First-principles data

compound & space group & case & functional & remark & result \\
\hline
Ta3Co3Cu4 & P3m1 & - & PET-OMat-S (machine-learned potential) & - & volume per atom 13.9 Å^3/atom \\
Au6In5 & C2/m, #12 & uniaxial strain ε = -1.5% along [100] & SevenNet-l3i5 (machine-learned potential) & doubtful: it relaxed to a cell whose proportions differ from the given one's by over 8% & volume per atom 22.1 Å^3/atom \\
FeCo8 & I4/mmm, #139 & uniaxial strain ε = -2% along [100] & PBEsol & - & DOS within ~0.2 eV of EF 1.056 states/eV per atom; spin polarization around the Fermi energy -68.42 %; maximum atom-resolved spin moment 2.523 μ_B; uniaxial stress σ (positive in tension) -6.242 GPa \\
Cd3Be5S4Se4 & P3m1, #156 & - & MACE-MPA-0 (machine-learned potential) & - & elastic stiffness coefficient c44 8.30 GPa; ν (Hill average) 0.374; polycrystalline longitudinal elastic wave velocity vl 4.540 km/s; polycrystalline shear wave velocity 2.034 km/s; θD^el 251.7 K \\
HfPt2 & I4/mmm, #139 & - & PBEsol & - & DOS within ~0.2 eV of EF 0.583 states/eV per atom; avg. Fermi velocity vF 4.211 10⁵ m/s; Voigt–Reuss–Hill shear modulus 44.42 GPa; E_VRH 124.7 GPa; ν (Hill average) 0.404 \\
NaSbTe2 & C2/c, #15 & - & HSE06 & - & ΔEf -0.51 eV/atom \\
YDS & Fd-3m, #227 & - & optPBE-vdW & - & hole eff. mass (directional harmonic avg.) 1.487 m_e \\
CaAuZn & Pnma, #62 & - & r2SCAN+SOC & - & computed bandgap energy 0.00 eV \\
Ni5CoCu4Bi2 & Cm & - & PBEsol & - & DOS within ~0.4 eV of EF 0.860 states/eV per atom; spin polarization around the Fermi energy -35.21 %; maximum atom-resolved spin moment 1.655 μ_B \\
bismuth tetroxide & C2/c, #15 & (001)-plane biaxial strain: +1% & r2SCAN & - & electron band mass 0.68 m_e \\
BaPbSnO4 & Cmc2_1, #36 & - & SevenNet-0 (machine-learned potential) & - & volume per atom 16.8 Å^3/atom \\
InSe2 & P1, #1 & - & r2SCAN & - & B0 17 GPa \\
MnRh2Ga & Fm-3m & - & HSE06 & - & computed bandgap energy 0.00 eV \\
CoCu4In7 & Cmm2, #35 & - & PBEsol & - & DOS within ~0.4 eV of EF 0.534 states/eV per atom; spin polarization around the Fermi energy -21.25 %; maximum atom-resolved spin moment 0.960 μ_B \\
FrK2Au3Sb2 & R-3m, #166 & cell parameters taken from FrK2Ag3Sb2 & r2SCAN & - & computed Eg (direct) 1.272 eV \\
CrGa2S4 & P-3m1, #164 & - & r2SCAN+rVV10 & - & volume per atom 20.2 Å^3/atom \\
Hg4STe3 & P3m1, #156 & - & PBEsol & - & elastic stiffness coefficient c44 10.94 GPa; ν (Hill average) 0.370; polycrystalline longitudinal elastic wave velocity vl 2.794 km/s; polycrystalline shear wave velocity 1.270 km/s; θD^el 133.7 K \\
In2Ga3P4Sb & Cm & on the lattice of In2Al3P4Sb & r2SCAN & - & hole eff. mass (directional harmonic avg.) 0.166 m_e \\
C7H6ClN3O4S2 & P1 & - & r2SCAN+D3(BJ)-ATM & doubtful: the cell isn't fully relaxed & computed bandgap energy 3.73 eV \\
Pd7Cu & I4/mmm, #139 & - & SevenNet-l3i5 (machine-learned potential) & - & lowest zone-center optical phonon frequency (negative if imaginary) 96.20 1/cm \\
RuPd2Pt6 & Immm & - & r2SCAN & - & volume per atom 15.0 Å^3/atom \\
Fe4IrAl5 & P4/mmm, #123 & - & PET-OMat-S (machine-learned potential) & - & B0 178 GPa \\
BaRhO6I & P312, #149 & - & PBEsol & doubtful: two programs disagree under PBEsol & hole eff. mass (directional harmonic avg.) 2.342 m_e \\
Hf5Fe4Ga & P4/mmm & - & PBEsol & - & ν (Hill average) 0.331; polycrystalline longitudinal elastic wave velocity vl 4.447 km/s; polycrystalline shear wave velocity 2.236 km/s; θD^el 299.5 K \\